Computed values

CuPd2Ti (I4/mmm), cell parameters taken from HfPd2Cu; DFT (PBEsol); bulk resistivity × MFP, c direction: 10.79 10⁻¹⁶ Ω m²
Lu2CaSbN (P4/mmm); DFT (r2SCAN); bulk resistivity × MFP, c direction: 9.325 10⁻¹⁶ Ω m²
RuCuGa2 (P4/mmm); DFT (PBEsol); bulk resistivity × MFP, c direction: 12.07 10⁻¹⁶ Ω m²
Mo3W2 (I4/mmm); DFT (r2SCAN); bulk resistivity × MFP, c direction: 7.928 10⁻¹⁶ Ω m²
GaZnAu2Sr (I-4m2); DFT (r2SCAN); bulk resistivity × MFP, c direction: 29.55 10⁻¹⁶ Ω m²
Cu3Te2 (P-3m1), cell parameters taken from Ag3Te2; DFT (PBEsol); bulk resistivity × MFP, c direction: 22.88 10⁻¹⁶ Ω m²
Ga2RuHf3 (P4/mmm); DFT (r2SCAN); bulk resistivity × MFP, c direction: 17.24 10⁻¹⁶ Ω m²
Sn2CuSb (R-3m), cell parameters taken from AuSn2Sb; DFT (r2SCAN); bulk resistivity × MFP, c direction: 8.544 10⁻¹⁶ Ω m²
AlCuRh (P-3m1); DFT (r2SCAN); bulk resistivity × MFP, c direction: 11.04 10⁻¹⁶ Ω m²
CuLaP (I4_1md), cell parameters taken from LaRhP; DFT (PBEsol); bulk resistivity × MFP, c direction: 22.79 10⁻¹⁶ Ω m²
PtAg5 (P4/mmm); DFT (r2SCAN); bulk resistivity × MFP, c direction: 12.98 10⁻¹⁶ Ω m²
Lu3C2 (P-3m1), cell parameters taken from Y3C2; DFT (r2SCAN) (remark: doubtful: two programs disagree under PBEsol); bulk resistivity × MFP, c direction: 1886 10⁻¹⁶ Ω m²
Al3CuNiPt (P3m1); DFT (r2SCAN); bulk resistivity × MFP, c direction: 16.64 10⁻¹⁶ Ω m²
Zr2B (R3m); DFT (PBEsol); bulk resistivity × MFP, c direction: 38.07 10⁻¹⁶ Ω m²
AlPdBaSi2 (I-4m2), cell parameters taken from CaPdAlSi2; DFT (PBEsol); bulk resistivity × MFP, c direction: 27.78 10⁻¹⁶ Ω m²
Ti2NbSi3 (P-6m2), on the lattice of Ti2NbAl3; DFT (PBEsol); bulk resistivity × MFP, c direction: 40.58 10⁻¹⁶ Ω m²